## zinc-blende AlAs [F-43m], interstitial H next to interstitial H, charge 0, nearly D2d symmetry
PBEsol at r2SCAN's lattice results
H–H bond length at the defect (64-site supercell, single k-point): 0.792 Å